Computed values

Crystal	Symmetry	Case	Method	Remark	Result
Zr8FeNiCo2	P422	-	DFT-HSE06	-	D(E) averaged from about 0.4 eV below to about 0.4 eV above E_F 0.722 states/eV per atom; maximum zone-centre phonon frequency ω_max of the modelled cell 259.3 cm-1; excess enthalpy over a mechanical mixture of I422 Zr4FeCo and I422 Zr4NiCo 4.488 meV/atom
tetragonal WPt3In2	P4/mmm	-	DFT-HSE06	-	D(E) averaged from about 0.2 eV below to about 0.2 eV above E_F 0.457 states/eV per atom
monoclinic LiVSeS2	Cm	-	PBEsol+DMFT	-	largest local d moment surviving at long times in the paramagnet 0.000 μ_B; highest instantaneous on-site magnetic moment of the d electrons 1.721 μ_B
CuNiH3	Pm-3m	on the lattice of LiNiH3	DFT-r2SCAN	-	net magnetic moment μ 0.00 Bohr magnetons per atom
tetragonal Nb3Mo	P4/mmm	-	PET-OMAD-S (machine-learned potential)	-	arithmetic mean of the Voigt and Reuss shear moduli 34.90 GPa; isotropic Young's modulus in the Voigt–Reuss–Hill (VRH) scheme 98.04 GPa; maximum zone-centre phonon frequency ω_max of the modelled cell 239.3 cm-1; Hill-averaged Poisson ratio 0.405; polycrystalline longitudinal elastic wave velocity v_l 4.860 km/s; polycrystalline transverse sound velocity 1.947 km/s
trigonal SnPt3S6Se2	P3m1	-	MACE-MPA-0+D3(BJ) (machine-learned potential)	-	compression modulus 51 GPa
In4N2S2Se	C2/m	-	DFT-PBEsol	doubtful: the gap is so narrow that the bands may be crossed or inverted	theoretical minimum direct band gap 0.154 eV
monoclinic MgThIBr5	Cm	-	r2SCAN+rVV10	doubtful: it includes the strain energy of another functional's geometry	excess enthalpy over a mechanical mixture of P-31m MgThI6 and P-31m MgThBr6 3.339 meV/atom
CaCu4Zn2	I4/mmm	-	N12	-	formation enthalpy -0.10 eV atom⁻¹
trigonal Cu2NiO2	P-3m1	-	DFT-PBEsol	doubtful: the cell is unstable against strain in DFT	C11 232.5 GPa; C12 136.3 GPa; C13 136.3 GPa; C33 254.0 GPa; C44 -306.9 GPa
ScGa4AlP6	P3m1	-	OFR2	-	theoretical minimum direct band gap 1.808 eV
tetragonal In5P4As	I-4	-	TASK	-	hole conductivity effective mass (directional harmonic mean) 0.192 m_0